Computed values

## ZnHfN2 [I41/amd], (100) surface, ending in ZnHfN2 over ZnHfN2, from the bulk band edges
HSE results
ionisation energy: 4.54 eV

## α-SnSe, selenium-on-tin antisite defect (Se_Sn)
r2SCAN+rVV10 with HSE06 band edges results
remark: further charges may be stable
ε(0/-2) − Ev: 0.67 eV
Ec − ε(0/-2): 0.38 eV

## Co2MgSi(100) surface [#123], terminated by half a plane of MgSi over 2 Co
r²SCAN results
out-of-plane displacement of outer magnesium atoms (positive away from the slab centre): 0.03 Å
out-of-plane displacement of outer silicon atoms (positive away from the slab centre): -0.14 Å

## Cu4Ge(110) surface [#87], terminated by half a plane of Ge over Cu
r²SCAN results
out-of-plane displacement of outer germanium atoms (positive away from the slab centre): -0.24 Å

## spinel Cr2CuSe4(110) surface, terminated by Se over Cr and, on the other side, terminated by CuCrSe2 over Se
r²SCAN results
surface energy averaged over both terminations: 0.85 J m⁻²
isotropic part of the mean tensile surface stress: 0.6 N/m

## Sr6CaHfB6O18 [#148], boron vacancy defect (Vac_B), in the growth that favours it most
r2SCAN with HSE06 band edges results
remark: further charges may be stable
defect formation energy of the +2 charge state for EF at the valence band edge: 1.04 eV
defect formation energy of the +1 charge state for EF at the valence band edge: 1.74 eV
defect formation energy of the 0 charge state for EF at the valence band edge: 3.45 eV
defect formation energy of the -1 charge state for EF at the valence band edge: 5.84 eV
defect formation energy of the -2 charge state for EF at the valence band edge: 8.98 eV
defect formation energy of the -3 charge state for EF at the valence band edge: 12.00 eV

## Ga2Mg2SeS4 [#164], iron incorporated on the magnesium sublattice (Fe_Mg)
HSE results
ε(+1/0) − Ev: 0.28 eV
Ec − ε(+1/0): 1.06 eV

## cubic Y2O3, vacancy–hafnium complex (Vac_Y–Hf_Y)
r²SCAN results
remark: the host may rearrange around Hf_Y–v_Y(+2); the host may rearrange around v_Y(+1)
binding energy for (Hf_Y–Vac_Y)⁺² formed from Hf_Y⁺¹ + Vac_Y⁺¹ (isolated defects minus complex): 0.06 eV

## FeTa8(101) surface [#139], terminated by 3 Ta over Ta2Fe
r²SCAN results
E_surf: 2.85 J m⁻²

## PtCa2O4(010) surface [#55], terminated by Ca over O, from the bulk band edges
HSE results
electron affinity (EA): 2.06 eV

## Bi4Sc5Te(100) surface [#87], terminated by half a plane of ScTe over ScBi
r2SCAN+rVV10 results
vacuum work function: 3.68 eV

## DyCuW2O8 [P-1], (001) surface, ending in half a plane of Cu over O
r²SCAN results
out-of-plane displacement of outer copper atoms (positive away from the slab centre): -0.60 Å

## MgO, oxygen vacancy defect (Vac_O)
PBE0 results
ε(+2/+1) − Ev: 2.93 eV
ε(+1/0) − Ev: 4.15 eV

## BeCd3Te4 [#215], iodine incorporated on the tellurium sublattice (I_Te), in the growth that favours it most
r2SCAN+rVV10 with HSE06 band edges results
defect formation energy at mid-gap: 0.53 eV

## CdHgTe2(30-1) surface [#8], terminated by CdHgTe2 over CdHgTe2, from the bulk band edges
HSE results
electron affinity (EA): 4.74 eV

## Ti2S3O12 [#2], neutral oxygen vacancy defect (Vac_O), site 2i at 0.12 0.89 0.76, O-rich
r2SCAN+U results
formation energy E_f: 3.10 eV